DFT results

La2AgAuSi2 (C2/m); HISS; computed Eg 0.00 eV
Ba3CaSr2Fe2O12 (P-4); PBEsol+DMFT; computed Eg 0.00 eV